Computed values

pristine monoclinic ZrO2(-111), surface Zr atom (bonded to 7 O; 1.4 Å below the surface's top heavy atom; one of 3 alike) by HSE06 ΔSCF on r2SCAN+rVV10 geometries (remark: its lab check passed, but had no case like this; less sure for a transition metal in a compound) → core-level Zr 3d5/2 binding-energy shift (relative to the substrate's own line) -0.25 eV